DFT results

Compound & Functional & Remark & Thermochemical threshold at 0 K [eV] \\
\hline
gas-phase dissociative ionization e⁻ + AlCpH → AlCp + H⁺ + 2 e⁻ & B2GP-PLYP-D3(BJ)//ωB97X-D3(BJ) & not checked against measurements & 14.68 \\
polar dissociation of an isolated AlCl₃(NH₃) molecule to AlCl₂(NH₃)⁺ and Cl⁻ by electron impact & ωB97M-V//ωB97X-D3(BJ) & not checked against measurements & 7.86 \\